SrCuInSeS2 in #36 by HSE06 (remark: doubtful: it includes the strain energy of another functional's geometry) => mixing enthalpy with respect to Cmcm SrCuInS3 and Cmcm SrCuInSe3 -3.82 meV atom⁻¹